Computed values

crystal  space group  functional  remark  result
MgMo2O7  P21/c  r2SCAN meta-GGA  -  theoretical Kane energy E_P of the lowest direct interband transition 0.05 eV
B₄ClKN₄  #156  r²SCAN, static, by perturbation theory  -  static powder d_eff 4.82 pm/V; largest zero-frequency second-harmonic coefficient d for co-polarized fields 6.97 pm/V
zirconium nitride bromide (ZrNBr)  #59  r²SCAN+D4  -  theoretical Kane energy E_P of the lowest direct interband transition 1.68 eV; theoretical absorption onset relative to the band gap 0.01 eV
CNNbO₃  #4  r²SCAN+rVV10  without LO-TO splitting  maximum zone-center phonon frequency (no LO-TO splitting) 2332 cm⁻¹
CGaMo₂ MAX phase  #194  r²SCAN, from the Fermi surface  -  average plasma frequency ω_p 5.26 eV
AcH₃Li  #221  r2SCAN meta-GGA  -  magnetic moment 0.05 Bohr magnetons per atom
Zr2Nb3Al  R-3m  r2SCAN meta-GGA  -  E_f -0.15 eV/atom
alpha-NaFeO2-type potassium bismuth sulfide  -  r²SCAN+rVV10  -  calculated density 4.83 g/cm^3; decomposition energy (negative if stable) -74 meV/atom; energy of cohesion 3.36 eV/atom